Simulation summary

When F at the (310)[001] Σ5 STGB of bcc W (solute in interstitial positions, 6.3 per nm² of boundary area) is calculated with r²SCAN (remark: the solute changed the boundary's structure), the shortest F-W distance is 2.23 Å, the Bader charge of the F solute is -0.83 e and the expansion normal to the boundary, relative to the clean one is 0.38 Å.